When an N atom (bonded to 2 Si at 1.73 to 1.76 Å and 1 Ga at 1.98 Å; 0.0 Å from the defect's centre; 1.3 Å into the amorphous Si3N4 from the interface at the Ga face (0001) of GaN) at an N dangling bond (backed by two Si and one Ga) (charge +1; 1.3 Å into the amorphous Si3N4 from the interface at the Ga face (0001) of GaN) in a stack of Si3N4 on polar GaN surfaces is calculated with HSE (remark: one small model of the interface; includes a wider rearrangement of the stack), the IAO-derived net atomic charge q(N) in the ground state is -0.99 e.

When an O atom (bonded to 2 In and 2 Zn; 2.73 Å from the defect) at an O vacancy with one H 3.7 Å away (charge +1; as H on metal; the missing O was bonded to 3 In and 2 Zn; the metals nearest to the vacant site are Zn at 2.2 Å, In at 2.2 Å, In at 2.3 Å, In at 2.5 Å and Zn at 2.5 Å) in amorphous 2:1:3 indium-gallium-zinc oxide is calculated with LAK on r²SCAN geometries (remark: such values missed their lab check; a learned potential made the glass), the electric quadrupole coupling constant C_Q of the O-17 nucleus is 2.65 MHz.

We ran LDA on a parallel WSi2N4 bilayer with the top layer sliding from AbBcBbA BcCaCcB to AbBcBbA CaAbAaC stacking (biaxial strain of +4%, stacking sequence read from the bottom up, capital letters denote anions) (remark: not checked against measurements) and found that its shear-type domain boundary energy (Frenkel-Kontorova) is 1.695 eV/nm, its formation energy of a tensile domain wall within the FK model is 2.717 eV/nm and its width of a tensile domain wall in the Frenkel–Kontorova model is 10.31 nm.

We ran r²SCAN on P substituting for Si at the (111) twin boundary in MnP-type NiSi (substituting for Si 1.6 Å from the boundary plane, one solute atom per 1.14 nm²) (remark: not checked against measurements) and found that its segregation energy E_seg (zero: solute substituting in bulk NiSi, negative: bound) is -0.24 eV.

When substitutional P on the Si site with added H near the SiO2/4H-SiC{0001} interface (5.8 Å into the 4H-SiC from its (0001) silicon-face interface with SiO2 (interface 1)) is calculated with TASK (remark: one site in one model; a metastable level in HSE06; the passivant doesn't stay bonded at the defect; the same calculation in HSE06 missed its lab check), the ε(+2/+1) − E_VBM, 4H-SiC is 1.86 eV and the ε(+1/0) − E_VBM, 4H-SiC is 0.37 eV.

When Fe on Ga's site next to interstitial H in β-Ga2O3 (space group C2/m) (on the Ga site with 6 O neighbours at a mean 2.00 Å, net spin 5 μB at charge +1 and 4 μB at charge 0, in a metastable form at charge +1) is calculated with HSE (remark: the host also self-traps holes; such values missed their lab check), the full width at half maximum of the emission band at 0 K for hole capture at charge 0 is 0.53 eV.

We ran r²SCAN+rVV10 on the etch step (*GeH)(*Si)2SiH + Cl2(g) → (*Si)2SiHCl + *GeHCl (Cl2 breaking the Si-Ge dimer bond) on (2×1) Si0.5Ge0.5(100) with one hydrogen atom chemisorbed on each atom of the surface dimers (Si site with initial bond lengths Si–H 1.49 Å, Si–Si 2.35 and 2.36 Å, Si–Ge 2.46 Å, cleavage of the 2.46 Å bond, 1.22 nm² surface cell) (remark: this method missed its lab check on barriers; a lower path may exist; for an etchant aimed at that atom, though a free one may go elsewhere; one random arrangement of the alloy) and found that its activation energy Ea with respect to the adsorbed reactant state is 0.34 eV, its ΔETS vs. isolated reactants is 0.07 eV and its overall activation energy (maximum energy increase from any state to any subsequent state) is 0.34 eV.

We ran LDA on polar o-HfO2 with 12.5% of the cations replaced by Sc and 3.12% of the O sites left vacant as compensation (single-domain (001) epitaxial film at 0% in-plane biaxial strain, single Hf28Sc4O62 SQS, 1 ∥ long axis, 3 ∥ polarization defined relative to the fluorite phase) (remark: not checked against measurements) and found that its C44 is 80 GPa, its C55 is 76 GPa and its C66 is 115 GPa.

When a Ga atom (bonded to 4 O at 1.86 to 1.90 Å) in In-Ga-O in the amorphous phase (In:Ga at. ratio 1:5) (non-defective cell, melt-quench realization 7) is calculated with LAK on r²SCAN geometries (remark: such values missed their lab check; a learned potential made the glass), the ⁷¹Ga quadrupolar coupling constant C_Q is 18.2 MHz.

We ran r²SCAN on F on N's site next to Sc on Ga's site in wurtzite GaN (space group P63mc) (charge +2, atom: Sc with 3 N at 2.02 to 2.05 Å and 1 F at 2.09 Å, part of the defect) and found that its ground-state Bader charge of Sc is 1.90 e.

When a neutral Si atom on In's site in clean InP(111)A-2×2 (1.80 nm² cell) is calculated with r²SCAN+rVV10, the bond-averaged d(Si–host) for Si in the surface atomic layer is 2.28 angstrom, the ⟨d(Si–host)⟩ for Si in atomic layer 3 is 2.29 angstrom and the mean Si-host bond length, fifth atomic layer is 2.30 angstrom.

When the reaction Zn(C2H5)2(g) → ZnC2H5* + C2H5* (dissociative adsorption; ZnC2H5 goes to the As atom and C2H5 to the Al atom) at two bonded surface atoms (bare Al and bare As) on clean (110) surface of AlAs (1.36 nm² surface cell) is calculated with r²SCAN+rVV10 (remark: this method missed its lab check on barriers; no saddle was found; the barrier from the intact adsorbed state is unknown), the E_act, referenced to the start of the path is 0.00 eV.

When an isolated titanium adatom on the (111) surface of nickel subjected to 1.5% tensile biaxial strain is calculated with RPBE (remark: not checked against measurements), the hopping barrier along the easiest diffusion direction is 0.128 eV.

When the reaction Si-O + CH3OH → Si-OCH3 + H-O of one molecule with one Si-O bond in a-Zn2SiO4 (at a representative 1.66 Å Si–O bond, with the attacked Si coordinated by 4 O, and the leaving O by 2 Si and 1 Zn at 120° and 121° to that bond) is calculated with PBE0-D3(BJ) on r²SCAN+rVV10 geometries (remark: a learned potential made the glass; a higher saddle may lie on the way), the calculated electronic gap of the cell at k = 0 in the transition state (TS) is 4.86 eV.

When a substitutional Pt impurity at the Al site in α-Al2O3 (space group R-3c, No. 167) (spin state with total moment 1 μB for defect charge 0 and 2 μB for defect charge -1) is calculated with HSE (remark: from an extrapolated curve; such barriers missed their lab check, and real ones can be far lower), the classical hole capture barrier at charge -1 from the configuration coordinate diagram is 1.55 eV.

When scission of surface-bound Rh(CH2CHCH2)3 into surface-bound Rh(CH2CHCH2)2 and CH2CHCH2 on Rh(100) is calculated with r²SCAN+rVV10//rev-vdW-DF2 (remark: the same calculation in rev-vdW-DF2 missed its lab check; the path may not begin at the reactant's pose; it probably has a faster way to split; the saddle is mainly another motion than the bond's breaking; the top lies below the separated reactants or products), the transition-state energy relative to the gas-phase reactant is -5.08 eV.

When the gas-phase proton-transfer reaction TaH2(CH3O)3 + H2 → TaH3(CH3O)2 + CH3OH is calculated with r²SCAN-D4//ωB97X-D3(BJ) (remark: the same calculation in ωB97M-V missed its lab check on transition metals' reaction enthalpies), the ΔH_rxn at 298 K is 153.0 kJ mol⁻¹.

We ran r²SCAN on HSE06 geometries on substitutional Mn in cubic diamond (C) (charge 0, spin 1/2, about D2d symmetry, nucleus: C with 4 C at 1.54 to 1.55 Å, 2.96 Å from the atom with the most spin, mean of 8 alike) (remark: in a test radical the isotropic part was over 25% off the all-electron value) and found that its ¹³C Fermi contact term a is -1.67 MHz and its dipolar part of the ¹³C hyperfine interaction, (A∥ − A_iso)/2 is 0.81 MHz.

When the gas-phase proton-transfer reaction W(NH2)Br4 + NH3 → W(NH2)2Br3 + HBr is calculated with PW6B95-D3(BJ)//ωB97X-D3(BJ) (remark: the same calculation in ωB97M-V missed its lab check on transition metals' reaction enthalpies; strong spin-orbit coupling is left out), the ΔH_rxn at 298 K is 22.3 kJ mol⁻¹.

We ran r²SCAN on an In atom (bonded to 5 O; to 6 O without the defect; 2.12 Å from the defect) at an O vacancy (charge +2; the missing O was bonded to 4 In; nearest metals In at 2.1 Å, In at 2.2 Å, In at 2.2 Å, In at 2.2 Å and Ga at 3.4 Å) in In-Ga-O in the amorphous phase (In:Ga at. ratio 1:1) (remark: such values missed their lab check, which had only other elements; a learned potential made the glass) and found that its C_Q (e²qQ/h) of ¹¹⁵In is -250 MHz and its quadrupolar asymmetry is 0.89.

We ran B3LYP-D4/C-PCM on the aqueous cleavage of the Si-O bond of Si(CH3)2-O in the ring Si(CH3)2O(SiH2O) (a cluster model of a low-k organosilicate) by water (3 further explicit waters, in pure water, associative path) (remark: this method missed its lab check) and found that its ΔG at 25 °C from the lower to the upper of the two points defining the ωB97M-V barrier is 42.8 kJ mol⁻¹.

When the ligand transfer F* + Si(CH3)4 → CH3* + SiF(CH3)3, which hands CH3 to a top Y atom (originally bonded to 8 F) on YF3(010) (1.66 nm² cell) is calculated with ωB97M-V//r²SCAN+rVV10 (remark: r2SCAN+rVV10 missed its lab check on barriers), the energy barrier from the adsorbed state is 2.26 eV, the ΔETS (relative to the separated reactants) is 1.81 eV, the ETS − E_products(ads) is 1.32 eV and the max_(i<j) (Ej − Ei) along the reaction path, including desorption is 2.26 eV.

When the aqueous cleavage of the In-O bond of [In(OH)3-OSi(OH)3]⁻ (a cluster model of a silicate of In) by HCl (3 further explicit waters, etchant at 1 mol/L, its parts already together, a path on which the metal first binds the new group) is calculated with PBE0-D3(BJ)/SMD//B3LYP-D4 (remark: this method missed its lab check; the change with temperature is unreliable; the metal has fewer neighbors than in many solids, so may react far more easily than its film; the metal may hold too few waters; ωB97M-V's barriers on metals are below measured ones; forms with a further bridge, which can be much lower, were left out), the log10 of the Eyring rate constant per bond (s⁻¹) at 80 °C and 1 M preassociated etchant is 9.6.

We ran rev-vdW-DF2 on the reaction AlCl3* → AlCl2* + Cl* on Al-terminated Al3Ta(110) precovered with 8.6 CH3O per nm² (1.4 nm² surface supercell) (remark: this method missed its lab check on clean surfaces' barriers; the saddle has no imaginary mode on a rigid slab; the surface itself rearranges; counts from the reactant's rearranged layer; the top may be too high, as its layer is in a higher form than the reactant's) and found that its transition-state energy relative to the gas-phase reactant is 0.99 eV.

We ran r²SCAN-D4//ωB97X-D3(BJ) on the gas-phase dissociative ionization e⁻ + Mo(CO)5(NMe3) → Mo(CO)4(NMe3) + CO⁺ + 2 e⁻ (remark: not checked against measurements) and found that its thermochemical threshold at 0 K is 15.44 eV.

We ran HSE06 on r²SCAN geometries on an extra Mn atom in organosilicate glass (SiCOH) with CH2 as a quarter of its bridges (charge 0, mean over cells) (remark: not checked against measurements; the glass is a bond-switching model; a lower path may be missing) and found that its barrier to diffuse 10 Å from its lowest-energy site is 2.48 eV.

When the dissociation of adsorbed MoO2Cl2 into adsorbed MoOCl2 and O on C2H5-precovered Mo(110) (3.6 C2H5 per nm²) (1.12 nm² surface supercell) is calculated with rev-vdW-DF2 (remark: this method missed its lab check on clean surfaces' barriers; the layer rearranges into a higher form than its reference, and a lower one may exist), the transition-state energy relative to the gas-phase reactant is -4.51 eV and the ΔETS relative to the clean surface (gas-phase reference for both) is 0.19 eV.

When a surface O atom (bonded to H and Zn; accepting an H bond from O; 0.2 Å above the adsorbate-free surface's top heavy atom) beside the adsorbed product of the step O-H* + SnBr4 → O-SnBr3* + HBr on hydroxylated wurtzite ZnO(0001), with 5.6 bridging OH per nm² (coverage 0.92 per nm²) is calculated with r²SCAN ΔSCF on r²SCAN+rVV10 geometries (remark: its lab check passed, but had no case like this; the slab has an unscreened polarization field; the product may have lower forms), the final-state relaxation term in BE(O 1s) − BE(substrate O 1s) is 1.05 eV.

We ran r²SCAN+rVV10 on a C atom (bonded to 2 H, C and Ga; C-C 1.53 Å, C-Ga 2.06 Å) of intact adsorbed GaEt3 on clean GaAs(110) slab (adsorbate coverage of 0.74 per nm²) (remark: at best metastable, as a reacted form is lower) and found that its shortest C–H bond is 1.09 angstrom, its length of the longest carbon–hydrogen bond is 1.10 angstrom and its z coordinate relative to the highest non-hydrogen atom of the slab without adsorbate is 1.5 angstrom.

When Se on C's site in 4H-SiC (space group P63mc) (4H polytype, charge +2, on the C site with 4 Si at 1.89 Å, atom: C with 4 Si at 1.84 to 1.90 Å, 3.2 Å from the defect) is calculated with PBEsol ΔSCF on r²SCAN geometries (remark: such values missed their lab check), the C 1s binding energy shift with respect to the corresponding site in the pristine bulk is 0.88 eV and the C 1s core-level shift with respect to the site-averaged pristine bulk value is 0.86 eV.

We ran r²SCAN on a substitutional Ba impurity at the Ge site in α-quartz GeO2 (space group P3121, No. 152) (remark: this charge state isn't settled) and found that its distance between Ba and its nearest neighbor O in the -1 charge state is 2.58 angstrom, its magnitude of the Ba displacement from its lattice site for defect charge -1 is 1.25 angstrom, its distance between Ba and its nearest neighbor O in the -2 charge state is 2.53 angstrom and its magnitude of the Ba displacement from its lattice site for defect charge -2 is 0.37 angstrom.

When the gas-phase abstraction Ru(MeCp)2 + O → Ru(cyclo[C(CH2)CHCHCHCH])(MeCp) + OH is calculated with ωB97M-V//ωB97X-D3(BJ) (remark: this method missed its lab check on transition metals' reaction enthalpies), the ΔH_rxn at 298 K is -39.6 kJ mol⁻¹, the ΔG_rxn (100 °C, 1 bar) is -51.2 kJ mol⁻¹, the ΔG_rxn (200 °C, 1 bar) is -54.5 kJ mol⁻¹, the ΔG_rxn (300 °C, 1 bar) is -58.0 kJ mol⁻¹ and the ΔG_rxn (400 °C, 1 bar) is -61.5 kJ mol⁻¹.